Compound; Symmetry; System; Method; Remark; Result; observed
cubic RuAl (ruthenium aluminide); Pm-3m; interstitial O paired with Ti substituting for Al, CsCl-type, 108 sites, 3.43 Å separation, no host atom shared as a neighbour, O surrounded by 2 Al and 2 Ru; DFT-r2SCAN; -; d_min(O-Al) 1.81 Å; -
Ga on Al's site near the interface of amorphous Al2O3 on amorphous InGaZnO4; -; 1.3 Å into the amorphous Al2O3 from interface 2, at a site bonded to 4 O; DFT-r2SCAN; "one site in one model; shallow levels aren't counted"; stable defect charge from VBM to CBM of amorphous InGaZnO4 0.00 e; -
cubic AuAl2 (purple plague); Fm-3m; isolated [110] nanowire with a diameter of 1.07 nm, made, 21-atom Al14Au7 repeat unit; DFT-r2SCAN; partly reconstructed from the ideal cut; Fermi-level DOS per atom 0.340 states/(eV atom); -
CoCp(CO)2 adsorbed on Si-terminated CoSi2(111) precovered with 6.1 I per nm²; -; slab cell with a surface area of 1.49 nm²; RPBE//rev-vdW-DF2; "the search may have missed a lower arrangement of the layer; a rough estimate, and no saddle; the path's top lies elsewhere"; penetration barrier through the adlayer, relative to the gas-phase molecule 2.87 eV; -
monoclinic ZrO2; P21/c; Sc on Zr's site; DFT-HSE06; "a further charge may be stable; not checked against measurements"; "highest stable charge state 1 e; lowest stable defect charge state -1 e"; -
H-decorated V_O near the interface of amorphous Al2O3 on SnO(001); -; in the SnO, 2.7 Å away from interface 1; HISS; "one site in one model; one charge is only metastable; the passivant doesn't stay bonded at the defect; includes a wider rearrangement of the stack; an unsure charge correction; its depth differs with its charge; the same calculation in HSE06 missed its lab check"; "E(+3/+2) − EV, with EV of SnO 1.22 eV; E(+3/+1) − EV, with EV of SnO 1.05 eV; E(+1/-1) − EV, with EV of SnO 1.71 eV"; -
free-standing GeO2 in the rutile structure (P42/mnm, (101) slab, thickness = 6 cation layers); -; 2 adsorbed HF per face in a 2×1 cell (46 Å²); r²SCAN on r²SCAN+rVV10 geometries; "not checked against measurements; sensitive to the arrangement of H"; magnitude of the vacuum-level step across the film 0.00 eV; -
tetragonal barium titanate; P4mm; Ba-site Sr, optimal growth conditions for doping, Sr at -5.08 eV and Ba at -4.86 eV on a chemical-potential scale where the pure elements are 0; r²SCAN with HSE06 band edges; "the perfect host is probably unstable at 0 K; not checked against measurements"; "E_form at the VBM (q = 0) 0.09 eV; defect formation enthalpy with the Fermi energy at midgap 0.09 eV"; -
Sc-doped m-Hf0.5Zr0.5O2 (P21/c), 12.5 cat% Sc, with 3.12% compensating O vacancies; -; on a (111) polar-phase template at +2% epitaxial strain, in its own energetically favored orientation, one Hf14Zr14Sc4O62 quasirandom configuration; DFT (LDA); "not checked against measurements; the polar phase is strongly distorted"; total energy relative to the ferroelectric orthorhombic (Pca2_1) film 14.7 meV per formula unit; -
I41/amd TiO2 (anatase) as a freestanding (101) slab 6 cation layers thick; -; 2×1 cell, bare, 1 Ta on Ti sites and 1 N on O sites per 39 Å² cell, dopants in the outermost cation layer; r²SCAN+rVV10; not checked against measurements; "mean Δ bond vector, doped vs undoped, in cation layer 1 from the dopant-side face 0.07 Å; mean Δ bond vector, doped vs undoped, in cation layer 2 from the dopant-side face 0.05 Å; mean Δ bond vector, doped vs undoped, in cation layer 3 from the dopant-side face 0.02 Å; mean Δ bond vector, doped vs undoped, in cation layer 4 from the dopant-side face 0.01 Å; mean Δ bond vector, doped vs undoped, in cation layer 5 from the dopant-side face 0.01 Å; mean Δ bond vector, doped vs undoped, in cation layer 6 from the dopant-side face 0.00 Å"; -
InSb (F-43m) with Sn on 6.25% of the In sites (9.0×10²⁰ cm⁻³); -; periodic array of neutral dopants, at the undoped r2SCAN+rVV10 lattice, no spin-orbit coupling; DFT-r2SCAN; "not checked against measurements; the sampled k-points may miss some valleys"; EF relative to the CB edge (undoped host, equal number of excess electrons, jellium countercharge) 1.076 eV; -
Co; Fm-3m; (775) surface, unreconstructed, vicinal to (111); DFT-PBEsol; not checked against measurements; surface energy 2.65 J m-2; Co (Fm-3m): mean surface energy = 2.282 J/m² (high temperature, near melting point)
amorphous oxide of In and Zn in the atomic ratio 2:1; -; "O atom (bonded to 3 In; to 4 In without the defect; 2.65 Å from the defect) at an O vacancy (charge +2; the missing O was bonded to 3 In; nearest metals In at 2.0 Å, In at 2.3 Å, Zn at 3.3 Å, In at 3.3 Å and In at 3.6 Å)"; DFT-r2SCAN; "not checked against measurements; a learned potential made the glass; the structure isn't a minimum in HSE06; includes a lasting rearrangement of the glass; without the cell's charged background, about 0.2 eV higher per unit of positive charge; with the core hole its sign may differ"; "initial-state oxygen 1s core-electron binding energy minus its mean value in the film without defects -0.25 eV; initial-state ΔBE(O 1s) vs. the same atom without the defect -0.03 eV"; -
monoclinic hafnium oxide; P21/c; Lu-vacancy pair (Lu(Hf)–V(O)), charge +1, on the O site with 3 Hf at 2.04 to 2.14 Å, atom: Lu with 6 O at 2.13 to 2.27 Å, part of the defect; r²SCAN ΔSCF; such values missed their lab check, which had only other elements; "Lu 4d core-level shift with respect to Lu_Hf in the -1 charge state 0.87 eV; Lu 4d BE shift due to initial-state effects, relative to the Lu-on-Hf defect at q = -1 0.91 eV; final-state contribution to the Lu 4d core-level shift relative to Lu on the Hf site in charge state -1 -0.04 eV"; -
adsorbate-free Ni(111) surface; -; ordered monolayer of the phosphonic acid C11H25O3P (R-PO(OH)2 → RPO3H* + ½ H2, R = undecyl); r²SCAN+rVV10 on rev-vdW-DF2 geometries; this kind of calculation missed its lab check; energetically most favorable coverage on a per-molecule basis (out of 3.21, 3.85 and 4.81) 4.81 molecules/nm²; -
elementary step HCOOH* → COOH* + H* on the Rh(111) surface precovered by 2.5 Me-amd nm⁻²; -; 1.57 nm² cell, Me-amd: N,N'-dimethylacetamidinate; harmonic transition-state theory on optB88-vdW//rev-vdW-DF2; "the same calculation in rev-vdW-DF2 missed its lab check on clean surfaces' barriers; the barrier may be too high, as the path starts above the reactants' lowest state; any barrier to entering the layer is left out"; log10 of the reactive sticking coefficient at 300 °C, neglecting site blocking by the layer -0.1; -